At the r2SCAN with HSE06's shift level, amorphous Si62Y22B16 oxide (remark: a learned potential made the glass) shows a calculated Tauc gap of 6.65 eV and a refractive index at 633 nm of 1.599.
According to r2SCAN+rVV10, melt-quenched amorphous Si0.62N0.28H0.1 (2.583 g/cm3) (remark: a learned potential made the glass) has a Young's modulus of 148 GPa, a mean coordination of 3.70, a mean bond length of 2.033 Å, a formation energy of -0.354 eV/atom and a pressure of 2.1 GPa.
According to r2SCAN+rVV10, melt-quenched amorphous Ge16S48Te36 (remark: a learned potential made the glass) has a density of 3.975 g/cm³, a Young's modulus of 16.4 GPa, a mean coordination of 2.38, a mean bond length of 2.404 Å and a formation energy of -0.0713 eV/atom.
According to r²SCAN, melt-quenched amorphous La0.9Nb0.1O1.6 (remark: a learned potential made the glass) has a static dielectric constant of 27.1.
At the r2SCAN with HSE06's shift level, melt-quenched amorphous P9Se91 (remark: a learned potential made the glass) shows a refractive index at 1550 nm of 2.686.
According to r2SCAN+rVV10, melt-quenched amorphous As7S71Se22 (remark: a learned potential made the glass) has a density of 2.687 g/cm³, a Young's modulus of 10.7 GPa, a mean coordination of 2.07, a mean bond length of 2.166 Å and a formation energy of 0.0753 eV/atom.
At the r²SCAN level, melt-quenched amorphous Si0.72La0.28OxNy (N/(N+O) = 0.35) (remark: a learned potential made the glass) shows a static dielectric constant of 12.5.
At the r2SCAN with HSE06's shift level, melt-quenched amorphous SiOxNy (N/(N+O) = 0.46) (remark: a learned potential made the glass) shows a calculated Tauc gap of 5.44 eV and a refractive index at 633 nm of 1.701.
At the r²SCAN level, melt-quenched amorphous P5Se85Te10 (remark: a learned potential made the glass) shows a static dielectric constant of 9.98.
According to r2SCAN with HSE06's shift, amorphous Ta50Nb35La15 oxide (remark: a learned potential made the glass) has a calculated Tauc gap of 4.47 eV and a refractive index at 633 nm of 2.085.
At the r2SCAN+rVV10 level, melt-quenched amorphous Se63Si37 (remark: a learned potential made the glass) shows a density of 3.293 g/cm³, a Young's modulus of 17.3 GPa, a mean coordination of 2.74, a mean bond length of 2.297 Å and a formation energy of -0.357 eV/atom.
At the r²SCAN level, melt-quenched amorphous Ge16Sb20Se64 (remark: a learned potential made the glass) shows a static dielectric constant of 13.5.
At the r2SCAN with HSE06's shift level, melt-quenched amorphous Mg0.38B0.31Si0.31O1.465 (remark: a learned potential made the glass) shows a calculated Tauc gap of 6.43 eV and a refractive index at 633 nm of 1.558.
At the r²SCAN level, melt-quenched amorphous Hf0.49Ta0.32Y0.19O2.065 (remark: a learned potential made the glass) shows a static dielectric constant of 19.3.
According to r2SCAN with HSE06's shift, melt-quenched amorphous As40Se35Te25 (remark: a learned potential made the glass) has a refractive index at 1550 nm of 3.429.
At the a learned potential level, melt-quenched amorphous As42Se10.4Te47.6 shows a density of 5.203 g/cm³, a number density of 31.21 atoms/nm³ and a mean coordination of 2.528.
According to r2SCAN with HSE06's shift, melt-quenched amorphous Ge14S16Sb20Se50 (remark: a learned potential made the glass; this method failed a lab check: Tauc gap, between like materials) has a calculated Tauc gap of 1.70 eV.
At the r²SCAN level, amorphous Ge18Se50Te32 (remark: a learned potential made the glass) shows a static dielectric constant of 12.7.
According to r2SCAN with HSE06's shift, melt-quenched amorphous Ge10S10Sb25Se55 (remark: a learned potential made the glass; this method failed a lab check: Tauc gap, between like materials) has a calculated Tauc gap of 1.51 eV.
At the r2SCAN with HSE06's shift level, amorphous Si57Al30Y13 oxynitride with 50% N (remark: a learned potential made the glass) shows a calculated Tauc gap of 4.58 eV and a refractive index at 633 nm of 1.895.
At the r2SCAN+rVV10 level, amorphous Si80B20 oxynitride with 30% N (remark: a learned potential made the glass) shows a density of 2.394 g/cm³, a Young's modulus of 103 GPa, a mean coordination of the cations of 3.78, a mean bond length of 1.626 Å and a formation energy of -2.24 eV/atom.
At the r²SCAN level, melt-quenched amorphous Ta0.45Si0.35La0.2OxNy (N/(N+O) = 0.3) (remark: a learned potential made the glass) shows a formation energy of -2.479 eV/atom.
At the r2SCAN with HSE06's shift level, amorphous Ga57Zn34In9 oxide (remark: a learned potential made the glass) shows a refractive index at 633 nm of 1.955.
According to r²SCAN, amorphous Co69B31 (remark: a learned potential made the glass) has a density of 8.045 g/cm³, a mean coordination of 11.9, a mean bond length of 2.345 Å and a formation energy of -0.0132 eV/atom.